Calculated properties

- ordered Mg<sub>2</sub>SeI<sub>0.5</sub>Br<sub>1.5</sub> (space group Cm): rVV10 ΔH<sub>f</sub> -1.50 eV per atom
- AgCuCdSiTe4 (space group I-4): DFT (PBEsol) ΔH<sub>f</sub> -0.12 eV per atom
- La<sub>4</sub>PdPt<sub>3</sub>P<sub>2</sub>As<sub>2</sub>O<sub>4</sub> (space group Fmm2): HSE06 hybrid DFT (remark: doubtful: it includes the strain energy of another functional's geometry) ΔH<sub>f</sub> -2.06 eV per atom
- Ni<sub>5</sub>AgAu<sub>2</sub>In<sub>16</sub> (space group I222): HSE06 hybrid DFT ΔH<sub>f</sub> -0.15 eV per atom
- ordered In<sub>0.5</sub>Al<sub>0.5</sub>Se (space group C2/c): r2SCAN meta-GGA ΔH<sub>f</sub> -0.81 eV per atom
- Nb<sub>3</sub>Se<sub>2</sub> (space group I4/mmm), isolated sheet, 1 layer: DFT-LDA ΔH<sub>f</sub> -0.62 eV per atom
- Cd<sub>2</sub>Zn<sub>4</sub>STe<sub>2</sub>Se<sub>3</sub> (space group Cm): r2SCAN meta-GGA ΔH<sub>f</sub> -0.72 eV per atom
- CaAu2SiSe4 (space group I222): PBEsol+D3(BJ) ΔH<sub>f</sub> -0.57 eV per atom
- GeSSe (space group P2<sub>1</sub>/c): DFT-LDA (remark: doubtful: it includes the strain energy of another functional's geometry) ΔH<sub>f</sub> -0.29 eV per atom
- La<sub>2</sub>GeI<sub>2</sub> (space group R-3m): MACE-MPA-0 (machine-learned potential) (remark: doubtful: it includes the strain energy of another functional's geometry) ΔH<sub>f</sub> -1.40 eV per atom
- Sc<sub>5</sub>IrZn<sub>4</sub> (space group P4/mmm): r2SCAN meta-GGA ΔH<sub>f</sub> -0.57 eV per atom
- Y3GeTe2 (space group Immm): r2SCAN+SOC (remark: doubtful: it includes the strain energy of another functional's geometry) ΔH<sub>f</sub> -1.51 eV per atom
- WCo<sub>3</sub>Al<sub>2</sub> (space group P4/mmm): DFT (PBEsol) ΔH<sub>f</sub> -0.41 eV per atom
- In3GaSe4 (space group Pm-3m): GAM ΔH<sub>f</sub> -0.22 eV per atom
- V5PtC2 (space group Immm): DFT (PBEsol) ΔH<sub>f</sub> -0.49 eV per atom
- Bi<sub>2</sub>STeCl<sub>2</sub> (space group P3m1): PET-OMat-S+D3(BJ) (machine-learned potential) ΔH<sub>f</sub> -0.75 eV per atom
- Ba<sub>8</sub>Ca (space group I4/mmm): r2SCAN+SOC (remark: doubtful: it includes the strain energy of another functional's geometry) ΔH<sub>f</sub> 0.04 eV per atom
- CuFeCoGe2 (space group Pmma): PET-OMat-S (machine-learned potential) ΔH<sub>f</sub> -0.13 eV per atom
- Ca<sub>2</sub>Bi<sub>2</sub>Te<sub>3</sub>SeBr<sub>2</sub> (space group Cm): PET-OMat-S+D3(BJ) (machine-learned potential) ΔH<sub>f</sub> -1.10 eV per atom
- CaPb<sub>4</sub>TeSe<sub>4</sub> (space group I4/m): HSE06 hybrid DFT ΔH<sub>f</sub> -0.87 eV per atom
- Cu8Zn4Al7Ga (space group Fmm2): DFT (PBEsol) ΔH<sub>f</sub> -0.15 eV per atom
- Ba2Cu3NiP8 (space group P-4m2): DFT (PBEsol) ΔH<sub>f</sub> -0.57 eV per atom
- ordered Ba<sub>0.5</sub>Sr<sub>0.5</sub>PtIn<sub>2</sub> (space group P-1): r2SCAN meta-GGA (remark: doubtful: it includes the strain energy of another functional's geometry) ΔH<sub>f</sub> -0.78 eV per atom
- Ba2ZrTaO6 (space group Fm-3m): MACE-MPA-0 (machine-learned potential) ΔH<sub>f</sub> -3.19 eV per atom